Computed values

PtGaS(001) surface (P21, #4) (8.4 Å film) was studied in HSE06, where its work function equals 5.08 eV.

TiRhPtAu(100) surface (I-4m2, #119) (9.9 Å film) was studied in HSE06, where its work function equals 4.55 eV.

Within HSE06, V2Pd5(100) surface (C2/c, #15) (12.1 Å film) (remark: doubtful) is found to have a work function of 4.18 eV.

Within LDA, MnAg3S4(100) surface (I-42m, #121) (8.4 Å film) is found to have a work function of 5.51 eV.